First-principles data

[rev-vdW-DF2] Rh(C2H4)2(acac) adsorbed on Rh(111) precovered with 7.6 CO per nm², 1.57 nm² cell, acac: acetylacetonate (remark: this method missed its lab check on clean surfaces; it may split as it lands): ΔΔE_ads vs. clean surface (positive = weaker binding) = 0.68 eV
[r²SCAN+rVV10] GaMe3 adsorbed on Si(111), with one OH on each top Si atom, intact molecule, surface coverage 0.87 nm^-2 (remark: an idealized termination): vacuum level shift upon adsorption = 0.47 eV
[r²SCAN] Ga₂O₃ (amorphous), O atom (bonded to 3 Ga; 4.00 Å from the defect) at an O vacancy (charge +2; the missing O was bonded to 3 Ga; nearest metals Ga at 1.7 Å, Ga at 2.1 Å, Ga at 2.8 Å, Ga at 3.1 Å and Ga at 3.6 Å) (remark: such values missed their lab check; a learned potential made the glass; includes a lasting rearrangement of the glass): electric quadrupole coupling constant C_Q of the O-17 nucleus = 5.76 MHz, EFG asymmetry parameter η = 0.42
[rev-vdW-DF2] OH adsorbed on Ni/Si-terminated NiSi(111) precovered with 13.0 O per nm², 1.16 nm² cell (remark: the surface itself rearranges; the layer rearranges into a lower form than its reference; an adsorbed state may be short-lived; the layer has a lower arrangement that the search missed; may include a further rebuilding of the surface): shortest adsorbate-to-substrate O–Si bond distance = 1.62 angstrom, length of the O–H bond in the adsorbed state = 0.97 angstrom